{"compound": "GaAlN2 (gallium aluminum nitride)", "space_group": "I-42d, tetragonal", "system": "substitutional silicon on the gallium site (Si_{Ga})", "method": "r²SCAN with HSE06 band edges", "ε(1+/0) − E_v [eV]": 4.18, "E_c − ε(1+/0) [eV]": 0.05}
{"compound": "CuHgSeBr", "space_group": "Pmma", "system": "Cu on Hg's site, site 2f at 0.25 0.5 0.72", "method": "r²SCAN+rVV10 with HSE06 band edges", "ε(0/1-) − E_v [eV]": 0.91, "E_c − ε(0/1-) [eV]": 0.91}